With DFT (PBEsol), we obtain for a neutral Sc-on-Cu antisite in ScCu4P2 (space group P42/mnm) (28-atom cell) an electronic DOS in a window of about ±0.4 eV centered on the Fermi energy of 0.283 states/eV per atom.
With r2SCAN+rVV10, we obtain for a neutral Pt-on-Fe antisite in FePt4Ni3 (space group I4/mmm) (32-atom cell) an electronic DOS in a window of about ±0.4 eV centered on the Fermi energy of 0.900 states/eV per atom, a spin polarization P close to the Fermi level of -55.64 %, a M_tot per cell of 27.26 μB and a highest spin magnetic moment among all atomic sites of 3.459 μB.
With HSE06 hybrid DFT, we obtain for CoAl4 (space group I4/mmm) an electronic DOS in a window of about ±0.4 eV centered on the Fermi energy of 0.326 states/eV per atom.
Calculations on O substituting for N in Zr3Zn3N (space group Fd-3m) (1 in 4) with r2SCAN meta-GGA (remark: doubtful: the average over energy may be far from the value at the Fermi level itself, and can even change the other way) yield an electronic DOS in a window of about ±0.4 eV centered on the Fermi energy of 0.619 states/eV per atom.
Calculations on lutetium at the tin position in Ta3Sn (space group Pm-3n) (1 in 8) with optB88-vdW yield an electronic DOS in a window of about ±0.4 eV centered on the Fermi energy of 0.952 states/eV per atom.
With DFT (PBEsol), we obtain for La5PdCu2 (space group Fmmm) an electronic DOS in a window of about ±0.4 eV centered on the Fermi energy of 1.253 states/eV per atom.
Calculations on 1T-niobium disulfide with rev-vdW-DF2 yield an electronic DOS in a window of about ±0.4 eV centered on the Fermi energy of 0.518 states/eV per atom.
Calculations on MgPtAl5 (space group P4/mmm) with HISS yield an electronic DOS in a window of about ±0.4 eV centered on the Fermi energy of 0.270 states/eV per atom.